Simulation summary

[HSE06 hybrid DFT] barium platinum antimonide BaPt₂Sb₂ (C2/m): computed band gap with spin-orbit coupling = 0.00 eV [experiment: BaPt2Sb2 (CaBe2Ge2 type, P4/nmm): band gap = 0 eV (a metal, no gap)]
[HSE06 hybrid DFT] palladium aluminum antimonide Pd₅AlSb (P4/mmm): computed band gap with spin-orbit coupling = 0.00 eV